DFT results

DFT-PBEsol run on AgPdGa [P-6m2, no. 187] finished: E_form = -0.34 eV atom⁻¹